Computed values

Calculations on monoclinic HgCsBrCl$_2$ [P2$_1$/m, No. 11] with r2SCAN yield an avg. NN distance (Cl) of 2.504 Å. Calculations on In2PbI3Cl3 [P1] with PBEsol yield an avg. NN distance (Cl) of 2.565 Å. Calculations on orthorhombic AuK$_2$Br$_3$Cl [Amm2, No. 38] with r2SCAN yield an avg. NN distance (Cl) of 2.466 Å. With PBEsol, we obtain for monoclinic Au$_2$K$_2$ICl$_3$ [Cm, No. 8] an avg. NN distance (Cl) of 2.267 Å and an avg. NN distance (I) of 2.513 Å. With PBEsol, we obtain for monoclinic PuCs$_2$BrCl$_5$ [Cm, No. 8] an avg. NN distance (Cl) of 2.569 Å and an avg. NN distance (Br) of 2.734 Å. With r2SCAN+rVV10, we obtain for W2O2ClF5 [C2/m] an avg. NN distance (Cl) of 2.424 Å. With r2SCAN, we obtain for orthorhombic Sn$_2$Cs$_2$Br$_5$Cl [Pmc2$_1$, No. 26] an avg. NN distance (Cl) of 2.913 Å. With r2SCAN, we obtain for monoclinic Be$_2$Cs$_2$Br$_5$Cl [Cm, No. 8] an avg. NN distance (Cl) of 2.053 Å and an avg. NN distance (Br) of 2.168 Å. Calculations on monoclinic HgK$_2$Br$_3$Cl [Cm, No. 8] with r2SCAN yield an avg. NN distance (Cl) of 2.472 Å and an avg. NN distance (Br) of 2.883 Å. With r2SCAN, we obtain for tetragonal BaSiClF$_5$ [I4mm, No. 107] (remark: doubtful: two programs disagree under PBEsol) an avg. NN distance (Cl) of 2.293 Å. With r2SCAN, we obtain for monoclinic GaRbCl$_3$ [C2/m, No. 12] an avg. NN distance (Cl) of 2.240 Å. Calculations on B4Se4ClF3 [Amm2] with HSE06+D3 yield an avg. NN distance (Cl) of 1.716 Å. Calculations on Cs2TeI3Cl3 [Fmm2] with r2SCAN yield an avg. NN distance (Cl) of 2.563 Å. With r2SCAN, we obtain for orthorhombic CaCs$_2$I$_3$Cl [Immm, No. 71] an avg. NN distance (Cl) of 2.697 Å. Calculations on monoclinic Pt$_2$BrCl$_5$I$_2$ [Cm, No. 8] with rVV10 yield an avg. NN distance (Cl) of 2.392 Å and an avg. NN distance (Br) of 2.586 Å.